Computed values

According to GLLB-SC, beta-PbO [Pbcm] has a m_e* of 0.37 m_0.

According to DFT-PBEsol, orthorhombic As1 P1 Sr1 [Pna2₁] (remark: doubtful: two programs disagree under PBEsol) has a m_e* of 0.92 m_0.